- low quartz (silica), point defect C_i, charge +1, spin 1/2, about C1 symmetry, nucleus: O with 2 Si at 1.58 to 1.64 Å, 3.87 Å from the atom with the most spin: r2SCAN on HSE06 geometries (remark: a lower, rearranged state exists) e²qQ/h for ¹⁷O -4.84 MHz, ∫(ρ↑ − ρ↓) dV over the atom's Voronoi cell 0.028 electrons
- low-density amorphous InGaZnO4 (5.24 g/cm³), O atom (bonded to 1 Ga and 2 Zn; 3.24 Å from the defect) at an O vacancy holding one H (charge -1; as H on metal; the missing O was bonded to 1 In, 2 Ga and 1 Zn; nearest metals Zn at 1.6 Å, In at 2.0 Å, Ga at 2.3 Å, In at 3.2 Å and Ga at 3.4 Å): LAK on r2SCAN geometries (remark: such values missed their lab check; a learned potential made the glass; it may ionize in a larger cell; metals trap two of the electrons, and in HSE06 such forms are almost never as stable as charge +1) ¹⁷O QCC (C_Q) 3.63 MHz